According to HSE06 hybrid DFT, SrBi2FeO6 (space group R3) has a largest sphere-integrated Fe moment magnitude of 4.01 Bohr magnetons and a largest sphere-integrated Bi moment magnitude of 0.11 Bohr magnetons.

At the HSE06 hybrid DFT level, titanium dichloride (space group Pc) shows a largest sphere-integrated Ti moment magnitude of 1.37 Bohr magnetons.

At the HSE06 hybrid DFT level, Ca2CoSbO6 (space group P2_1/m) shows a largest sphere-integrated Co moment magnitude of 3.06 Bohr magnetons.

According to HSE06 hybrid DFT, Na3Co2MnO6 (space group C2/m) has a largest sphere-integrated Mn moment magnitude of 3.36 Bohr magnetons.

At the HSE06 hybrid DFT level, K2TlUCl8 (space group P2/m) shows a largest sphere-integrated U moment magnitude of 1.07 Bohr magnetons.

According to HSE06 hybrid DFT, Na3Mn2O6 (space group C2) has a largest sphere-integrated Mn moment magnitude of 2.63 Bohr magnetons and a largest sphere-integrated O moment magnitude of 0.28 Bohr magnetons.

According to HSE06 hybrid DFT, BaZr2F11 (space group Ibam) has a largest sphere-integrated F moment magnitude of 0.17 Bohr magnetons.

At the HSE06 hybrid DFT level, Li2MnGeO4 (space group Pmn21) shows a largest sphere-integrated Mn moment magnitude of 4.09 Bohr magnetons.

According to HSE06 hybrid DFT, KPtO2 (space group Cmcm) has a largest sphere-integrated Pt moment magnitude of 0.33 Bohr magnetons and a largest sphere-integrated O moment magnitude of 0.23 Bohr magnetons.

At the HSE06 hybrid DFT level, Ba6Y3Cu9O20 (space group P-1) shows a largest sphere-integrated Cu moment magnitude of 0.68 Bohr magnetons.

At the HSE06 hybrid DFT level, KPa2S3 (space group P6_3/mmc) shows a largest sphere-integrated Pa moment magnitude of 0.10 Bohr magnetons.

According to HSE06 hybrid DFT, Rh2O2F3 (space group C2/c) has a largest sphere-integrated Rh moment magnitude of 0.24 Bohr magnetons and a largest sphere-integrated O moment magnitude of 0.18 Bohr magnetons.

According to HSE06 hybrid DFT, CaPbMn2F8 (space group Cmmm) has a largest sphere-integrated Mn moment magnitude of 4.24 Bohr magnetons.

At the HSE06 hybrid DFT level, Cs2KMn2Br7 (space group I4/mmm) shows a largest sphere-integrated Mn moment magnitude of 4.51 Bohr magnetons.

According to HSE06 hybrid DFT, La2Cu2O5 (space group P-1) has a largest sphere-integrated Cu moment magnitude of 0.70 Bohr magnetons and a largest sphere-integrated O moment magnitude of 0.15 Bohr magnetons.

At the HSE06 hybrid DFT level, CrSnO2 (space group R-3m) shows a largest sphere-integrated Cr moment magnitude of 2.52 Bohr magnetons.

At the HSE06 hybrid DFT level, Y6FeBr10 (space group P-1) shows a largest sphere-integrated Fe moment magnitude of 1.54 Bohr magnetons and a largest sphere-integrated Y moment magnitude of 0.19 Bohr magnetons.

At the HSE06 hybrid DFT level, Na2CoTeO6 (space group Cc) shows a largest sphere-integrated Co moment magnitude of 0.96 Bohr magnetons.

At the HSE06 hybrid DFT level, RbK2CrF8 (space group P2/m) shows a largest sphere-integrated Cr moment magnitude of 1.63 Bohr magnetons and a largest sphere-integrated F moment magnitude of 0.48 Bohr magnetons.

At the HSE06 hybrid DFT level, BaCuCoF6 (space group C2) shows a largest sphere-integrated Co moment magnitude of 2.64 Bohr magnetons and a largest sphere-integrated Cu moment magnitude of 0.83 Bohr magnetons.

At the HSE06 hybrid DFT level, Sr3Fe2WO9 (space group C2/m) shows a largest sphere-integrated Fe moment magnitude of 3.96 Bohr magnetons.

According to HSE06 hybrid DFT, Sr2MnRuO6 (space group I4/m) has a largest sphere-integrated Mn moment magnitude of 3.24 Bohr magnetons, a largest sphere-integrated Ru moment magnitude of 1.63 Bohr magnetons and a largest sphere-integrated O moment magnitude of 0.17 Bohr magnetons.

According to HSE06 hybrid DFT, Fe2AlO2(BO3) (space group Pbam) has a largest sphere-integrated Fe moment magnitude of 3.41 Bohr magnetons and a largest sphere-integrated O moment magnitude of 0.11 Bohr magnetons.

According to HSE06 hybrid DFT, Cu2In2O5 (space group Pna2_1) has a largest sphere-integrated Cu moment magnitude of 0.72 Bohr magnetons and a largest sphere-integrated O moment magnitude of 0.14 Bohr magnetons.